Within r2SCAN, orthorhombic SrRu₂H₆ [No. 62] (temperature: 300) is found to have a phonon thermal conductivity κph in the direction where it is highest, from the Boltzmann equation with r2SCAN at 300 K of 4.58 W/m-K, an average lattice thermal conductivity κL at 300 K without isotope scattering (Boltzmann transport equation, r2SCAN) of 4.50 W/m-K, a four-phonon scattering fraction for heat-carrying modes at 300 K from the Boltzmann transport equation with r2SCAN of 20.0 %, a MFP below which phonons contribute 50% of κ_lat at 300 K (r²SCAN, BTE) of 55.8 nm, a r2SCAN-BTE κl ∥ a at 300 K of 4.35 W/m-K and a phonon thermal conductivity along b at 300 K from r²SCAN Boltzmann transport calculations of 4.13 W/m-K.